Calculated properties

We ran DFT-PBEsol on FeNiO₆Sr₂ (Fm3̄m, no. 225) (remark: doubtful) and found that its spin polarization around the Fermi energy is -22.81 %.
When a neutral F interstitial in Sr5Pb3F (Fmmm) (36-atom cell, from the pure elements) is calculated with r2SCAN+SOC (remark: doubtful: it includes the strain energy of another functional's geometry), the formation energy E_f is -4.89 eV.
When Tl_In in In₂Zn (Fm3̄m, no. 225) (1 in 16) is calculated with hybrid DFT (HSE06) (remark: doubtful: it includes the strain energy of another functional's geometry), the substitutional energy is 0.24 eV.
We ran r2SCAN+SOC on a neutral Sn vacancy in Rh2PtSn (P4/mmm) (32-atom cell) and found that its mean density of states in a window of roughly ±0.4 eV centred on EF is 0.875 states/eV per atom.
When ordered PtSe₁.₅Te₀.₅ (Pm, no. 6) is calculated with BEEF-vdW, the mean density of states in a window of roughly ±0.4 eV centred on EF is 0.313 states/eV per atom.
When Ir₃Mn₄PtSn₄ (P4̄3m, no. 215) is calculated with DFT (r2SCAN) (remark: not the ground state), the E_f is -0.35 eV/atom.
When ordered Mg₀.₅Cd₀.₅I₂ (R3̄m, no. 166) is calculated with DFT (LDA), the calculated largest Eg near the Fermi energy is 2.186 eV and the calculated energy separation between the highest filled and lowest empty states is 2.186 eV.
When Fe_Pt⁰ in FePtRh₂ (P4/mmm, no. 123) (32-atom cell, from the pure elements) is calculated with hybrid DFT (HSE06) (remark: doubtful: it includes the strain energy of another functional's geometry), the formation energy E_f is 0.44 eV.
When Cr₆W₇ (R3̄m, no. 166) is calculated with MACE-MPA-0 (machine-learned potential), the min. optical phonon freq. at Γ (imag. as negative) is 61.20 1/cm.
When Ti5CuSb3 (P63/mcm) is calculated with r2SCAN+SOC, the mean density of states in a window of roughly ±0.4 eV centred on EF is 0.675 states/eV per atom.
We ran DFT-PBEsol on Zr_Hf (7-fold site) in AgHf₅Sn₃ (P6₃/mcm, no. 193) (1 in 20) and found that its substitutional energy is -0.33 eV.
When Ta_W (site 1 of 2) in Mn₃O₆W (R3̄, no. 148) (1 in 4) is calculated with r2SCAN+rVV10 (remark: not the ground state), the M_tot per cell is 59 Bohr magnetons and the maximum site-projected spin moment is 4.443 Bohr magnetons.
We ran r2SCAN+SOC on the (100) facet of Nb₇Ti (I4/mmm, no. 139) (4.6 Å film) (remark: doubtful: it includes the strain energy of another functional's geometry) and found that its specific surface energy is 2.17 J m⁻².
We ran HLE17 on Cl₆K₂MnNa (I4/m, no. 87) and found that its maximum site-projected spin moment is 4.029 Bohr magnetons.
We ran DFT (r2SCAN) on ordered Hg₀.₂Zn₀.₈Te (R3m, no. 160) and found that its electron effective mass m* is 0.08 m₀.
When Co₃NiSi₂ (Pmn2₁, no. 31) is calculated with DFT (r2SCAN), the mean density of states in a window of roughly ±0.4 eV centred on EF is 0.467 states/eV per atom, the spin polarization around the Fermi energy is -22.09 % and the maximum site-projected spin moment is 1.090 Bohr magnetons.